Simulation summary

When Ag14Te (P4/nmm) is calculated with r²SCAN+rVV10, the modulus of rigidity is 24 GPa and the E is 67 GPa.

When Ba3Fe2O6 (I4/mmm) is calculated with r²SCAN+U, the magnetic moment is 0.00 μB per atom.

We ran DFT (r2SCAN) on alpha-Cs2MoO4 and found that its mass per unit volume is 4.36 g/cm^3, its decomposition energy (negative if stable) is -165 meV atom⁻¹ and its energy of cohesion is 4.91 eV atom⁻¹. Experiment gives it a density of 4.36 g/cm³ (orthorhombic, ceramic, 298 K, theoretical density from X-ray lattice parameters, powder XRD).

We ran TASK on Ba2SrO2(O2) (P4/nmm) and found that its calculated E_g,dir^TASK − E_g,fund^TASK is 0.33 eV.

We ran r²SCAN+U+rVV10 on CuMg(OH)4 (P-1) and found that its volume is 8.5 Å3/atom.

We ran r²SCAN+D4 on LiBiSeI2 (P3c1) and found that its volume is 34.8 Å3/atom.

When LiCaN (Pnma) is calculated with DFT (r2SCAN), the magnetic moment is 0.00 μB per atom.

We ran hybrid DFT (HSE06) on KAlP2 (C222_1) and found that its calculated energy band gap is 2.19 eV.